DFT results

formula; case; functional; remark; result
gas-phase reaction Ga(NHMe)3 → Ga(NHMe)2 + NHMe; -; a collision-limit estimate on CCSD(T)//PBE0-D3(BJ); not checked against measurements; "log10(k∞,max/s⁻¹) at 200 °C -19.1; log10(k∞,max/s⁻¹) at 300 °C -12.4; log10(k∞,max/s⁻¹) at 400 °C -7.7"
vacancy-compensated Ga-doped rocksalt Zn0.67Mg0.33O (Ga on 12.5% and vacancies on 6.25% of all cation sites); zero stress, one Zn23Mg16Ga6O48 special quasirandom structure (SQS); r²SCAN+rVV10; -; "effective coordination number (ECN) of O 5.4; average bond distance of O to its bonded neighbors 2.083 Å"
subsurface interstitial H under the Si-terminated C54-TiSi2(111) surface; axes a < b < c, the most weakly bound atom of an adsorbed layer of 10.3 H atoms/nm² (7 per cell), with the others left on the surface, most stable site up to 2.15 Å deep; rev-vdW-DF2; "this method missed its lab check on pure metals; the clean surface is partly reconstructed; the layer reconstructs the surface, and other reconstructions may be lower"; energy difference ΔE with respect to H at the surface adsorption site 0.65 eV
slab model of the tetragonal HfO2 (001) surface (P42/nmc, free-standing, 5 cation layers); indexed with a = 3.6 Å, b = 3.6 Å, c = 5.2 Å, no adsorbates; one-shot HSE06 on r²SCAN+rVV10 orbitals and geometries; "not checked against measurements; it may have no barrier to the lower form; only metastable; the k-mesh can miss a band edge"; "energy from the valence band maximum to the vacuum level (average of both surfaces) 8.46 eV; electron affinity averaged over both surfaces 2.99 eV; computed band gap E_g (counting any surface states) 5.48 eV"
Ru(10-11) with adsorbed cyclo-CH2CH2CH2CH2CH2; -; detailed balance with unit sticking on optB88-vdW//rev-vdW-DF2; the same calculation in rev-vdW-DF2 missed its lab check on binding energies; "log10(k_d/s⁻¹) for desorption at 200 °C 8.0; log10(k_d/s⁻¹) for desorption at 300 °C 9.3; log10(k_d/s⁻¹) for desorption at 400 °C 10.2"
a-InZnO (In:Zn = 1:3); "O atom (neighbours Zn at 1.97 Å (which has 4 O), Zn at 2.03 Å (4 O), In at 2.19 Å (5 O), In at 2.39 Å (6 O); H at 2.18 Å; 2.18 Å from the defect) at interstitial H (charge 0; as H on metal; nearest metals Zn at 1.7 Å, Zn at 1.9 Å, In at 2.1 Å, In at 2.7 Å and Zn at 3.1 Å)"; HSE06 on r²SCAN geometries; "a learned potential made the glass; the structure isn't a minimum in HSE06; this form is never the stable one in HSE06"; "s-channel spin population in the atom's projector augmented-wave sphere 0.006 electrons; p-projected spin density integrated over the atomic PAW sphere 0.139 electrons"
reaction Ti(CH3CH(CH3)OH)(CH3CH(CH3)O)N* → Ti(CH3CH(CH3)O)N* + CH3CH(CH3)OH* on N/Ti-terminated TiN(100); -; harmonic transition-state theory on rev-vdW-DF2; "this method missed its lab check on barriers; a lower minimum than the products' lies just after the saddle"; log₁₀(k_−1/s⁻¹), reverse step, per site with θ = 1 for each reacting adsorbate, T = 300 °C 12.8
amorphous SiO2 with 4.1 OH per nm²; "reaction O-H* + MoO2Br2 → O-MoO2Br* + HBr at a full inhibitor layer of (dimethylamino)trimethylsilane (bound by SiMe3(NMe2) + H* → SiC3H9* + C2H7N; 2.8 per nm²), 1.45 nm² cell, gas at 10 Pa"; transition-state theory on ωB97M-V//r²SCAN+rVV10; "not checked against measurements; one patch of a glass that a learned potential made; the slab has a lower form; with estimated vibrations"; "lg(r_net / s⁻¹) per site, competing pathways excluded, T = 250 °C -8.5; lg(r_net / s⁻¹) per site, competing pathways excluded, T = 400 °C -6.9; lg(r_net / s⁻¹) per site, competing pathways excluded, T = 550 °C -5.8"
initially unpassivated copper (110) surface with bromine adsorbed to an areal density of 2.8 atoms/nm²; reaction HBr(g) → Br(surface) + 1/2 H2(g), in-plane supercell area: 0.72 nm2; r²SCAN+rVV10; this method missed its lab check; mean energy change of the reaction on going from zero to this coverage -1.86 eV
conversion of WO(N(CH3)2) adsorbed on W(110) into surface-bound W(N(CH3)2) and one oxygen adatom; -; optB88-vdW//rev-vdW-DF2; the same calculation in rev-vdW-DF2 missed its lab check; barrier height from the adsorbed reactant to the transition state 1.20 eV
aqueous [In(H3SiO4)(OH)(H2O)4]⁺ ion; "octahedral, singlet, ligand bound by 1 O, protonated at O ×3; ligand, in any protonation state: silicate"; ωB97M-V/SMD//B3LYP-D4 with no outer waters; -; "Wiberg bond index (WBI) for In–O(ligand) 0.47; WBO(In–OH) 0.60; smallest In–O(water) Wiberg bond index (WBI) 0.26; maximum indium–water bond order (Wiberg) 0.27"
Mo(PF3)6/CH3OH process for Mo, Mo(PF3)6(g) + 9 CH3OH(g) → Mo(s) + 9 CO(g) + 6 PH3(g) + 18 HF(g); -; rev-vdW-DF2; this method missed its lab check, putting depositions too far uphill; "E_elec(products) − E_elec(reactants) 25.66 eV; Gibbs free energy change at 200 °C for gaseous reactants and products each at 1 bar 6.67 eV; Gibbs free energy change at 300 °C for gaseous reactants and products each at 1 bar 3.32 eV; Gibbs free energy change at 400 °C for gaseous reactants and products each at 1 bar -0.05 eV"
cubic CaF2; H(i) migration, path: the lowest for long-range travel, charge +1; PBEsol; not checked against measurements; "E_mig 0.54 eV; pressure derivative of the migration barrier, dE_m/dP 0.9 Å3; rate of change of the diffusion barrier with equibiaxial tensile strain in the (001) plane, lowest value over orientations -16 meV/%; rate of change of the diffusion barrier with equibiaxial tensile strain in the (001) plane, highest value over orientations 10 meV/%; lower limit over orientations of the slope of hopping barrier versus tensile strain, uniaxial loading along [110] -25 meV/%; maximum strain derivative of the migration barrier over orientations, uniaxial stress along [110] (tensile strain positive) 17 meV/%"
rutile TiO2 with 1 Pb for Ti and 2 F for O in 8 formula units; lowest arrangement found, stress-free, space group Imm2, the ideal rutile cell's axes a ≤ b; PBEsol on r²SCAN+rVV10 geometries; this method missed its lab check; "high-frequency dielectric constant along a 5.82; ε_∞ (E ∥ b) 5.82; cc component of the high-frequency dielectric tensor ε_∞ 6.39"
fourth transition state in the aqueous cleavage of the Si-Si bond of SiH2(SiH3)-SiH3 (a cluster model of silicon) by HF2⁻; "3 further explicit waters, etchant at 1 mol/L, associative path; at this point: 2 H transfers"; ωB97M-V/SMD//B3LYP-D4; -; "intrinsic atomic orbital partial charge on the central silicon atom 0.96 e; IAO charge on the leaving Si -0.18 e"
one Ta atom on free-standing monolayer 1H-TaS2 with one S vacancy in the upper face; at the transition state for passing through; rev-vdW-DF2; -; energy required to deform the sheet 4.81 eV